Computed values

| formula | space group | system | functional | remark | common logarithm of the vacancy content per matrix atom that puts half of the Br in Br–vacancy complexes at 100 °C | common logarithm of the vacancy content per matrix atom that puts half of the Br in Br–vacancy complexes at 400 °C | common logarithm of the vacancy content per matrix atom that puts half of the Br in Br–vacancy complexes at 800 °C |
|---|---|---|---|---|---|---|---|
| tetragonal TiAlN2 | I4_1/amd | Br bound to the Al vacancy | PBEsol on rescaled r2SCAN geometries | not checked against measurements; the small cell strains the interstitial, raising its energy; the lone vacancy reconstructs, with one Ti atom moved from its own site to a site of Al | -32.6 | -17.9 | -11.2 |